Calculated properties

crystal	system	method	remark	net Ru atom uptake per ALD cycle at 200 °C [atoms/nm²]
Ru(chd)(CO)₃/O₂ thermal ALD process for Ru on Ru(101̄5)	doses: 10 Pa for 2 s then 100 Pa for 10 s, with 5 s purges, chd: 1,3-cyclohexadiene	a mean-field microkinetic model on r2SCAN+rVV10//rev-vdW-DF2 (worse than guessing on published processes)	this model missed its lab check; every site acts as a step edge in the model; the precursor already loosens a ligand as it lands; the model has no sink for the precursor's carbon, so any that stays limits growth; saturation is unsure, as dense layers rebuild the surface; unlimited, CVD-like growth from an endless supply of gas	48